DFT results

## BaCaRu2Ge2 (P4mm)
r2SCAN results
elastic stiffness C11: 137 GPa
elastic stiffness C12: 41.7 GPa
elastic stiffness C13: 25.8 GPa
elastic stiffness C33: 33.1 GPa
elastic stiffness C44: 19.7 GPa
elastic stiffness C66: 65.0 GPa

## Ba4Te3Se (Pmmm, #47)
r2SCAN+rVV10 results
elastic stiffness C44: 12.6 GPa
elastic stiffness C55: 36.4 GPa
elastic stiffness C66: 12.6 GPa

## Fe2Ti3Nb(PO4)6 (P1, #1)
r2SCAN+U results
elastic stiffness C45: -7.4 GPa
elastic stiffness C46: -1.6 GPa
elastic stiffness C56: 1.8 GPa

## Ag2NiTi2S6 (P-31m, #162)
r2SCAN results
elastic stiffness C11: 128 GPa
elastic stiffness C12: 54.7 GPa
elastic stiffness C13: 41.5 GPa
elastic stiffness C33: 99.1 GPa
elastic stiffness C44: 7.0 GPa
elastic stiffness C15: -3.5 GPa

## Sn6SiO8 (F-43m, #216)
r2SCAN results
elastic stiffness C11: 61.6 GPa
elastic stiffness C12: 32.8 GPa
elastic stiffness C44: 28.9 GPa

## RbBrO4 (Pnma, #62)
r2SCAN results
elastic stiffness C44: 4.9 GPa
elastic stiffness C55: 9.7 GPa
elastic stiffness C66: 9.8 GPa

## Sr2CrO5 (C2/m, #12)
r2SCAN results
remark: elastically unstable
elastic stiffness C46: -30.5 GPa

## Sr6Mg5In (Cmmm, #65)
r2SCAN results
elastic stiffness C44: 24.1 GPa
elastic stiffness C55: 23.9 GPa
elastic stiffness C66: 6.7 GPa

## Hf2Au2In (P42/mnm)
r2SCAN results
elastic stiffness C11: 206 GPa
elastic stiffness C12: 107 GPa
elastic stiffness C13: 112 GPa
elastic stiffness C33: 240 GPa
elastic stiffness C44: 72.0 GPa
elastic stiffness C66: 68.3 GPa

## BaSr3Sn4O12 (Pm, #6)
r2SCAN results
elastic stiffness C46: 0.9 GPa

## C4H7KO6 (Cc)
r2SCAN+rVV10 results
elastic stiffness C44: 9.6 GPa
elastic stiffness C55: 16.2 GPa
elastic stiffness C66: 8.6 GPa
elastic stiffness C15: -1.7 GPa
elastic stiffness C25: -0.3 GPa
elastic stiffness C35: -21.2 GPa

## C21H19P (P1, #1)
r2SCAN+rVV10 results
elastic stiffness C11: 17.0 GPa
elastic stiffness C12: 6.9 GPa
elastic stiffness C13: 7.1 GPa
elastic stiffness C22: 19.1 GPa
elastic stiffness C23: 5.4 GPa
elastic stiffness C33: 34.8 GPa

## C4H10CaN8O6 (P-1, #2)
r2SCAN+rVV10 results
elastic stiffness C11: 30.5 GPa
elastic stiffness C12: 30.5 GPa
elastic stiffness C13: 23.0 GPa
elastic stiffness C22: 63.1 GPa
elastic stiffness C23: 26.0 GPa
elastic stiffness C33: 108 GPa

## Rb3Ce2SnS6 (C2/m, #12)
r2SCAN+rVV10 results
elastic stiffness C11: 81.1 GPa
elastic stiffness C12: 27.7 GPa
elastic stiffness C13: 27.0 GPa
elastic stiffness C22: 80.5 GPa
elastic stiffness C23: 26.9 GPa
elastic stiffness C33: 65.2 GPa

## Sc3InO2 (Pmmn)
r2SCAN results
elastic stiffness C11: 148 GPa
elastic stiffness C12: 78.5 GPa
elastic stiffness C13: 50.0 GPa
elastic stiffness C22: 154 GPa
elastic stiffness C23: 58.2 GPa
elastic stiffness C33: 89.0 GPa

## Mg3RhPt2In3 (P-62m)
r2SCAN results
elastic stiffness C11: 158 GPa
elastic stiffness C12: 104 GPa
elastic stiffness C13: 90.1 GPa
elastic stiffness C33: 71.5 GPa
elastic stiffness C44: 47.0 GPa